Crystal & Space group & System & Theory & Remark & Result \\
\hline
BaAu2Sn2 & P4/nmm & (100) face, d_slab = 4.8 Å & r2SCAN & - & mean nearest-neighbor separation 2.835 Å; film thickness t from the outermost nuclear positions 2.933 Å; min. internuclear distance 2.704 Å \\
PtGe2 (platinum digermanide) & Pnnm & Zn dopant on a Pt site, 1 out of 8 & HSE06 & - & mean density of states in a window of roughly ±0.4 eV centred on E_F 0.243 states/eV per atom \\
InGa7As3Sb5 & Pm & neutral Sb vacancy (site 2 of 5), 32-atom supercell, elemental reference states & PBEsol+D3(BJ) & doubtful: it includes the strain energy of another functional's geometry & defect formation enthalpy ΔH_f 2.25 eV \\
Sr2AuZn4Ge3 & C222 & - & r2SCAN+D3(BJ)+SOC & - & mean density of states in a window of roughly ±0.4 eV centred on E_F 0.285 states/eV per atom \\